DFT results

RPBE//rev-vdW-DF2 run on MoCl₅* on Mo(111) (remark: the same calculation in rev-vdW-DF2 missed its lab check on binding energies; some starts fell apart, so it may be short-lived) finished: ΔG_ads (harmonic approximation, 200 °C, 10 Pa) = -3.52 eV, ΔG_ads (harmonic approximation, 300 °C, 10 Pa) = -3.23 eV, ΔG_ads (harmonic approximation, 400 °C, 10 Pa) = -2.95 eV